Ag + Ba system (two neutral atoms in free space), lowest electronic state found, head-on collision, by centre-of-mass energy | scalar-relativistic PBE0 (remark: not checked against measurements) | distance of closest approach (at 1000 eV) 0.729 Å | distance of closest approach (at 3000 eV) 0.527 Å
thermal ALD of Ru on Ru(0001) from Ru(N,N'-dimethylacetamidinate)2(CO)2, followed by N2O, doses: 10 Pa for 2 s then 100 Pa for 10 s, with 5 s purges, Me-amd: N,N'-dimethylacetamidinate | a mean-field microkinetic model on optB88-vdW//rev-vdW-DF2 (worse than guessing on published processes) (remark: this model missed its lab check; the model has no sink for the precursor's carbon, so any that stays limits growth; no growth of Ru, with solid C favoured; that may be false, as this functional puts deposition too far uphill) | net Ru growth per cycle (100 °C) 0.00 atoms/nm²
h-BN-like GaN with 50% Sc substitution on the cation sublattice, layers constrained to be planar, clamped to the wurtzite phase's (0001) plane at -3% biaxial strain, one quasi-random Ga24Sc24N48 cell | r²SCAN+rVV10 | mean Bader charge of Ga 1.66 e | mean Bader charge of Sc 1.86 e | mean Bader charge of N -1.76 e
InGaZnO4 in a low-density amorphous state at 4.75 g/cm³, Zn atom (neighbours O at 1.89, 1.94 and 2.16 Å; H at 1.82 Å; nearest metal Zn at 2.83 Å; 1.82 Å from the defect) at an O vacancy holding two H (charge 0; as two H on metals; the missing O was bonded to 1 In and 3 Zn; nearest metals Zn at 1.9 Å, In at 2.0 Å, Zn at 2.1 Å, Zn at 2.9 Å and Zn at 3.1 Å) | LAK ΔSCF on r²SCAN geometries (remark: not checked against measurements; a learned potential made the glass) | core-level Zn 2p binding-energy shift (relative to its element's mean in the defect-free film) 0.44 eV
Cu_6 adsorbed on the (2×1) O/W(110) surface with 0.50 ML O in triply coordinated sites, unreacted with the surface | r²SCAN+rVV10 (remark: this method missed its lab check; a larger cell may hold a lower, longer shape; rests on an intact structure that is metastable against reacting with the surface) | energy of the heaped or upright form less the flat-lying form 0.01 eV
Σ85 (760)[001] symmetric tilt grain boundary in fcc Cu | r2SCAN meta-GGA (remark: a lower structure may exist; may depend on the cell's size) | shortest Cu-Cu distance 2.29 Å
β-Si3N4(0001) surface with 6.0 NH2/nm² and 6.0 NH/nm², reaction N-H* + N-Hf(NMe2)3* → (N)2Hf(NMe2)2* + HNMe2 (later ligand exchange; following N-H* + Hf(NMe2)4 → N-Hf(NMe2)3* + HNMe2; the grafted Hf is bonded to one NH and one NH2 of the surface), 1.50 nm² cell | RPBE//r²SCAN+rVV10 (remark: not checked against measurements) | reaction energy (to the separated products) -0.06 eV | reaction energy (to the separated products, at the best site found) -0.48 eV | reaction energy (to the adsorbed products, before desorption) 0.15 eV | desorption energy of the gaseous product -0.21 eV
diamond cubic elemental silicon, N(Si)–Sn(Si) pair, charge 0, spin 1/2, about C3v symmetry, nucleus: Si with 4 Si at 2.35 to 2.36 Å, 7.78 Å from the atom with the most spin, mean of 3 alike | DD-PBE0 on HSE06 geometries (remark: the isotropic part lacks core polarization) | isotropic ²⁹Si hyperfine coupling a -7.02 MHz | axial ²⁹Si hyperfine coupling b (A∥ = a + 2b) -0.60 MHz
amorphous InGaZnO_x (In/Ga/Zn molar ratio 1/3/2), O atom (neighbours Ga at 1.81 Å (which has 4 O), Ga at 1.82 Å (3 O), Zn at 1.99 Å (5 O); 2.82 Å from the defect) at an O vacancy (charge +1; the missing O was bonded to 2 Ga and 1 Zn; nearest metals Ga at 1.8 Å, Ga at 1.9 Å, Zn at 2.7 Å, Ga at 3.5 Å and Zn at 3.6 Å) | LAK on r²SCAN geometries (remark: not checked against measurements; a learned potential made the glass; this form is never the stable one in HSE06) | isotropic ¹⁷O hyperfine coupling -34.0 MHz | principal ¹⁷O hyperfine value (smallest in size) -21.2 MHz | principal ¹⁷O hyperfine value (middle in size) -21.4 MHz | principal ¹⁷O hyperfine value (largest in size) -59.5 MHz
(10-14) facet of MgCl2, ligand transfer Cl* + Hacac → acac* + HCl, which hands acac to a top Mg atom (originally bonded to 5 Cl), 1.56 nm² cell | RPBE//r²SCAN+rVV10 (remark: r2SCAN+rVV10 missed its lab check on barriers; a higher saddle may lie on the way; a lower path may exist; the saddle may be that of another motion) | activation barrier (from the adsorbed state) 1.02 eV | transition-state energy (relative to the separated reactants) 0.71 eV | reverse barrier (from the adsorbed products) 0.04 eV
equilibrium in water between reactants [Ge(OH)5]⁻ + H4SiO4 and products [Ge(H3SiO4)(OH)4]⁻ + H2O, ligand, in any protonation state: silicate | r²SCAN-D4/SMD//B3LYP-D4 with 12 explicit outer waters (remark: not checked against measurements, and ωB97M-V/SMD's mean absolute error on binding constants is 1.8 log units) | log10 of the equilibrium constant at 25 °C 0.1
gas-phase dissociative ionization e⁻ + ZnMe(SiH3) → ZnMe⁺ + SiH3 + 2 e⁻ | CCSD(T)//ωB97X-D3(BJ) (remark: not checked against measurements) | thermochemical threshold energy at 0 K 10.26 eV
OH-terminated β-Ga2O3(010) (5.8 terminal and 5.8 bridging groups per nm²) after exchange of 8.7 OH groups per nm² for bromine, 1.37 nm² cell | r²SCAN+rVV10 (remark: a rebuilt layer, which a real surface needn't reach) | mean Bader charge (added Br bonded to 1 Ga) -0.51 e | mean Br-Ga bond length (added Br bonded to 1 Ga) 2.294 Å
diffusion of Au atoms along a Σ9 (221)/[1-10] symmetric tilt grain boundary in FCC Au | RPBE (remark: the same calculation in r2SCAN missed its lab check) | activation energy including any defect formation (along [1-10]) 0.51 eV | activation energy including any defect formation (along [11-4]) 0.66 eV | activation energy in the easiest direction minus the bulk's -0.26 eV
single N atom inserted into amorphous TiSi, in one cell, at the most stable site, with nearby atoms Si 1.80, Ti 2.06, Ti 2.07, Ti 2.19, Ti 2.19, Ti 2.35 Å away, without zero-point energy | RPBE on rescaled r²SCAN geometries (remark: not checked against measurements; a learned potential made the glass) | solution energy at the most stable site (per atom, from N2 gas) -1.66 eV
Heusler LuCu2In (Fm-3m), r2SCAN structure | r²SCAN + SOC + Boltzmann transport with a constant mean free path (remark: the same calculation in r2SCAN missed its lab check; the mean Hall coefficient's sign depends on the scattering that is assumed) | ordinary weak-field Hall coefficient at 295 K (negative if electron-like) 0.782 ×10⁻¹⁰ m³/C